Calculated properties

the reaction Rh(C2H4)2(acac)* → Rh(C2H4)(acac)* + C2H4* on Rh(111) precovered with 10.2 O per nm², 1.57 nm² cell, acac: acetylacetonate by harmonic transition-state theory on optB88-vdW//rev-vdW-DF2 (remark: the same calculation in rev-vdW-DF2 missed its lab check on clean surfaces' barriers; any barrier to entering the layer is left out; may be too fast, as any rise to the separated fragments isn't counted) -> log10 of the probability of reaction per impinging gas molecule at 300 °C, provided the layer does not block it 0.0
the reaction HCOOH* → CHOH* + O* on Ru(0001) precovered with 1.9 (MeCp) per nm², 1.59 nm² cell by harmonic transition-state theory on optB88-vdW//rev-vdW-DF2 (remark: the same calculation in rev-vdW-DF2 missed its lab check on clean surfaces' barriers; any barrier to entering the layer is left out) -> log10 of the probability of reaction per impinging gas molecule at 300 °C, provided the layer does not block it -3.5
elementary step CH<sub>3</sub>OH* → CH<sub>3</sub>O* + H* on CH<sub>2</sub>CHCH<sub>2</sub>-covered Mo(321) with 2.7 preadsorbed CH<sub>2</sub>CHCH<sub>2</sub> per nm², supercell area of 1.11 nm² by harmonic transition-state theory on RPBE//rev-vdW-DF2 (remark: any barrier to entering the layer is left out) -> log10 of the probability of reaction per impinging gas molecule at 300 °C, provided the layer does not block it -5.1
surface reaction CH<sub>3</sub>CH<sub>2</sub>I* → CH<sub>3</sub>CHI* + H* over Ir(111) at a Me-amd coverage of 2.5 per nm², 1.61 nm² cell, Me-amd: N,N'-dimethylacetamidinate by harmonic transition-state theory on r²SCAN+rVV10//rev-vdW-DF2 (remark: the same calculation in rev-vdW-DF2 missed its lab check on clean surfaces' barriers; any barrier to entering the layer is left out) -> log10 of the probability of reaction per impinging gas molecule at 300 °C, provided the layer does not block it -4.0